DFT results

When the reaction O-H* + SiMe3(OMe) + NH3 → O-SiMe3* + MeOH + NH3 (first ligand exchange) on alpha-cristobalite SiO2 (101) surface, single silanol coverage 4.9 /nm² (1.63 nm² surface cell) is calculated with r2SCAN+rVV10 (remark: not checked against measurements), the coadsorption energy of the two molecules prior to reaction (negative when bound) is -1.54 eV, the net reaction energy including product desorption, from separated reactants to separated products is -0.33 eV, the energy of the separated products relative to the separated reactants, at the best site found is -0.45 eV, the reaction energy to the adsorbed product state, referenced to the separated reactants, before desorption is -1.49 eV and the total desorption energy for the two gaseous byproducts is 1.15 eV.